Calculated properties

[DFT-HSE06] FrAsSe3 in P2_1, #4: calculated widest gap near the Fermi level = 2.223 eV, calculated gap between filled and empty levels = 2.223 eV